First-principles data

orthorhombic La-123 (+3% biaxial strain parallel to (001)) was studied in DFT-PBE, where its energy relative to the unstrained cell equals 17.16 meV/atom and its mean in-plane stress, positive in tension equals 6.261 GPa. Within DFT-PBEsol, Mo₅B₆ (space group Cmmm) (+1.5% biaxial strain parallel to (001)) is found to have a lattice constant a of 3.113 Å, a lattice constant b of 22.62 Å, a lattice constant c of 3.098 Å, a density of 8.292 g/cm³, a mean distance to the nearest neighbour of 2.056 Å and a shortest distance from Mo to its first shell of neighbours of 2.285 Å.